Calculated properties

According to rev-vdW-DF2, Nb adsorbed on free-standing single-layer 2H-WS₂ (remark: the same atoms are lower as another defect; not checked against measurements) has a formation energy when neutral (from bcc Nb) of 4.90 eV.
At the rev-vdW-DF2 level, Mo on W's site in free-standing monolayer WSe2 (2H) under 2% biaxial tension (remark: not checked against measurements) shows a formation energy when neutral (from bcc Mo and bcc W) of -0.39 eV.
At the rev-vdW-DF2 level, Nb on Pt's site in free-standing monolayer 1T-PtS2 (remark: not checked against measurements) shows a formation energy when neutral (from bcc Nb and fcc Pt) of -1.01 eV.
According to rev-vdW-DF2, NO-substituted 1T-PtSe₂ single layer, NO on the Se sublattice, free-standing (remark: depends on the cell's size; a lower bound, as the guest's own compounds aren't counted; not checked against measurements) has a formation energy when neutral (Pt-rich, with N from N2 gas and O from O2 gas) of 0.73 eV and a formation energy when neutral (Se-rich, with N from N2 gas and O from O2 gas) of 1.17 eV.
According to rev-vdW-DF2, CH-substituted 1T-ZrS₂ single layer, CH on the S sublattice, free-standing (remark: a carrier spreads over the cell; not checked against measurements) has a formation energy when neutral (from graphite, H2 gas and α-S) of 3.73 eV.
At the HSE level, Fe adsorbed on free-standing single-layer 2H-MoTe₂ (remark: the same atoms are lower as another defect; a hybrid suits the metal reservoir poorly; not checked against measurements) shows a formation energy when neutral (from bcc Fe) of 2.64 eV.
According to HSE, H_ad–Co_Mo complex, free-standing 2H-phase MoS₂ single layer (remark: a hybrid suits the metal reservoir poorly; not checked against measurements) has a formation energy when neutral (from hcp Co, H2 gas and bcc Mo) of 4.04 eV.
According to r2SCAN+rVV10, OH on S's site in free-standing monolayer PdS2 (pentagonal) (remark: not checked against measurements) has a formation energy when neutral (from O2 gas, H2 gas and α-S) of -0.36 eV.
At the r2SCAN+rVV10 level, free-standing 2H-MoSe₂ monolayer with C replacing one Se atom and a neighbouring Se atom missing from the same plane (remark: a lower bound, as the guest's own compounds aren't counted; not checked against measurements) shows a formation energy when neutral (Mo-rich, with C from graphite) of 4.15 eV and a formation energy when neutral (Se-rich, with C from graphite) of 6.19 eV.
At the HSE level, F on Se's site in free-standing monolayer GeSe (puckered) (remark: a lower bound, as the guest's own compounds aren't counted; not checked against measurements) shows a formation energy when neutral (Ge-rich, with F from F2 gas) of -1.57 eV and a formation energy when neutral (Se-rich, with F from F2 gas) of -1.21 eV.
According to rev-vdW-DF2, free-standing GaTe monolayer with an Cl adatom (remark: not checked against measurements) has a formation energy when neutral (from Cl2 gas) of -0.03 eV.
At the HSE level, Nb on Sn's site in free-standing monolayer 1T-SnS2 (remark: a lower bound, as the guest's own compounds aren't counted; not checked against measurements) shows a formation energy when neutral (Sn-rich, with Nb from bcc Nb) of -1.33 eV and a formation energy when neutral (S-rich, with Nb from bcc Nb) of -2.69 eV.